Simulation summary

LaIrGa3(100) slab in I4mm, no. 107, 6.4 Å slab by SCAN+rVV10 (remark: doubtful: it includes the strain energy of another functional's geometry) => surface energy σ 1.5 J/m²
NaAsS2 in Cc, no. 9, P_S (4-fold site), 1/16 substitution by HSE06 hybrid DFT => computed occupied-unoccupied gap 0.904 eV, M_tot per cell 1 μB, maximum atom-resolved spin moment 0.287 μB